First-principles data

1. Si migration along the N-terminated Cu(111)/TiN(111) coincidence interface, domain-matched at 4:3 surface unit cells, 30° twist, TiN carrying strains of -2.4% and -2.4%: DFT-r2SCAN (remark: this method missed its lab check; an idealized interface) migration barrier of the pair of substitutional Si and a vacancy on Cu sites (along [-101]) 0.85 eV, migration barrier of the pair of substitutional Si and a vacancy on Cu sites (along [1-21]) 0.85 eV